[harmonic transition-state theory on RPBE//rev-vdW-DF2] the reaction MoH2Cp2* → MoH2(Cp)* + (Cp)* on Mo(110) precovered with 10.3 CO per nm², 1.75 nm² cell (remark: an adsorbate's ring lies on the surface, and has nearly left its metal; an adsorbed state may be short-lived; the saddle has no imaginary mode on a rigid slab; may be too fast, as any rise to the separated fragments isn't counted; the reactant is unbound in this method, so this means little): log10(k_f/s⁻¹) at 200 °C = 7.2, log10(k_f/s⁻¹) at 300 °C = 8.3, log10(k_f/s⁻¹) at 400 °C = 9.0
[harmonic transition-state theory on rev-vdW-DF2] surface reaction CH₃OH* → CH₂OH* + H* on the (211) face of rhodium at an initial methylcyclopentadienyl (MeCp) coverage of 1.7 nm⁻², simulation cell of 1.78 nm² in the surface plane (remark: this method missed its lab check on clean surfaces' barriers; the layer has a lower arrangement that the search missed): log10(k_f/s⁻¹) at 200 °C = 7.5, log10(k_f/s⁻¹) at 300 °C = 8.3, log10(k_f/s⁻¹) at 400 °C = 8.8, log10 of the reverse rate constant in s⁻¹ at 300 °C, per site at unit coverages = 5.0